compound; system; theory; remark; ²⁷Al CQ [MHz]; spin density integrated over the atom's Voronoi cell [electrons]
wurtzite AlN; O-Hf pair (O_N–Hf_Al), charge -1, spin 1/2, about Cs symmetry, nucleus: Al with 4 N at 1.88 to 1.89 Å, 5.32 Å from the atom with the most spin, mean of 2 alike; PBEsol on HSE06 geometries; -; 1.64; 0.006
sapphire (Al2O3); F-Cl pair (F_O–Cl_O), charge -1, spin 1/2, about C1 symmetry, nucleus: Al with 1 F at 1.80 Å, 2 O at 1.87 to 1.94 Å and 1 Cl at 2.43 Å, part of the defect and with the most spin; DD-PBE0 on HSE06 geometries; this charge is never the stable one; -8.31; 0.257